HSE06 gives CaO2 (I4/mmm) (remark: doubtful: two programs disagree under PBEsol) a mean distance to the nearest neighbour of 1.801 Å.
PBEsol predicts that Co (Fm-3m) has a mean distance to the nearest neighbour of 2.450 Å, a lattice constant a of 3.464 Å and a mean distance from Co to its 12 nearest neighbours of 2.450 Å. Measurements on it find a = 3.55 Å (fcc, 298 K).
r2SCAN predicts that Yb2PdPtSb2 (ytterbium palladium platinum antimonide) (P-4m2, #115) (periodic 1/1 multilayer) (remark: doubtful) has a mean distance to the nearest neighbour of 2.837 Å.
HSE06 gives LuBiO4 (lutetium bismuth oxide) (C2/c, #15) (remark: doubtful: the cell may not be fully relaxed) a mean distance to the nearest neighbour of 2.059 Å and a mean distance from Lu to its 8 nearest neighbours of 2.339 Å.
r2SCAN gives W4B3C3 (Amm2) (1 + 1 superlattice) a mean distance to the nearest neighbour of 1.956 Å, a lattice constant a of 2.899 Å, a lattice constant b of 2.994 Å and a mean distance from B to its 2 nearest neighbours of 1.807 Å.